First-principles data

mBEEF run on niobium chromium nitride NbCrN [P4/nmm], (1 1 0) surface plane, 6.4 Å film finished: near-Fermi-level density of states (DOS, window half-width ≈ 0.2 eV) = 0.518 states/eV per atom